Compound, System, Theory, Remark, "Reactive chemisorption energy, gas-phase reference (negative = exothermic) [eV]"
"Zr(NMe2)4 adsorbed on Si(100)-(2×1), with one F on each dimer atom", "coverage 0.85 per nm², reacted: split into ZrC4H12N2F2 (with F2 from the surface, unbound) and 2 × C2H6N (on Si), 2 Zr-N bonds opened", rev-vdW-DF2//r²SCAN+rVV10, not checked against measurements; other products may be lower, -2.39
butanal adsorbed on α-cristobalite SiO2(101) with 2.4 OSiMe3 and 2.4 OH per nm², "coverage 0.61 per nm², reacted: C5H11O (with CH3 from the surface, on Si)", HSE06-D3//r²SCAN+rVV10, not checked against measurements; one of several forms of this termination; other products may be lower, -1.93